{"formula": "LuNbC₂", "sg": "No. 166", "xc": "DFT (PBEsol)", "ρ(300 K) for 8 nm × 8 nm wire [μΩ cm]": 52.3}
{"formula": "Hf₂SbO₂", "sg": "No. 139", "xc": "DFT (PBEsol)", "ρ(300 K) for 8 nm × 8 nm wire [μΩ cm]": 32.8}